DFT results

formula, symmetry, system, method, remark, result, measured
ZrIrCoAl, F-43m, -, DFT-r2SCAN, without LO-TO splitting, ω_max(Γ) 284 cm-1, -
Na2HPS4, P1, -, DFT-PBEsol, -, static relative permittivity 7.2, -
Y2PTe, R-3m, -, SCAN, -, ΔHf -1.77 eV/atom, -
AlSiTe3, C2/m, "+1.5% biaxial strain in the (001) plane, other dimensions held", rVV10, -, min. optical phonon freq. at Γ (imag. as negative) 57.95 cm-1, -
cubic Zn2AuTa, Fm-3m, -, MACE-MPA-0 (machine-learned potential), -, volume 15.8 Å^3/atom, -
tetragonal InTlTe2, I-4m2, -, DFT-PBEsol, -, min. optical phonon freq. at Γ (imag. as negative) 27.55 cm-1, -
tetragonal HfMgN2, I41/amd, +2.4% uniaxial deformation along [100], revTPSS, -, calculated Eg^dir 0.688 eV, -
tetragonal VGdO4, P4/nbm, -3% uniaxial deformation along [110], DFT-PBEsol, -, mean strain normal to the load axis 0.944 %, -
tetragonal NbHf3CN2, I4mm, -, DFT-HSE06, -, volume 13.2 Å^3/atom, -
MgTlO6I, P312, at 4 GPa, DFT (LDA), -, min. optical phonon freq. at Γ (imag. as negative) 88.52 cm-1, -
orthorhombic ordered Zr0.5Hf0.5N, Pmma, -, DFT-r2SCAN, -, mean density of states in a window of roughly ±0.2 eV centred on EF 0.263 states/eV per atom, -
NaRb2TlI6, R-3, -, DFT-r2SCAN, -, ΔHf -1.24 eV/atom, -
VW3, P4/mmm, -, WC, doubtful: it includes the strain energy of another functional's geometry, ΔHf -0.08 eV/atom, -
orthorhombic NiIrSi2, Pmn21, -, DFT-PBEsol, -, volume 13.1 Å^3/atom, -
Ta2VAlN2, P4/nmm, -, PET-MAD-S 1.6 (machine-learned potential), -, min. optical phonon freq. at Γ (imag. as negative) 58.21 cm-1, -
Sr2PI, P-3m1, -, TASK, -, calculated Eg^dir 2.786 eV, -
CsNaSe, P42/mmc, -, PET-OMat-S (machine-learned potential), -, ΔHf -0.90 eV/atom, -
K2SnHfTe4, P2/m, -, mBEEF, -, volume 34.7 Å^3/atom, -
monoclinic GaAl3As2BiSb, Cm, -, WC, -, ΔHf -0.19 eV/atom, -
VRuAs, F-43m, -, DFT-PBEsol, -, ΔHf -0.35 eV/atom, -
NiAl3, Cmcm, -, r2SCAN+SOC, -, calculated bandgap 0.00 eV, "NiAl3 (Pnma): band gap 0 eV (metallic, no gap)"
rhombohedral BiAlCdTe, R3m, -, mBEEF, -, CBM effective mass 0.03 mₑ, -
tetragonal RuNbTa2, P4/mmm, -2.25% biaxial strain parallel to (100), HSEsol+SOC, -, mean density of states in a window of roughly ±0.2 eV centred on EF 0.403 states/eV per atom; average Fermi velocity 6.474 10⁵ m/s; strain energy Es 21.44 meV atom⁻¹; ⟨σ∥⟩ (tension positive) -9.202 GPa, -
Sc9Hf2Zr, Immm, -, HSEsol, -, volume 23.5 Å^3/atom, -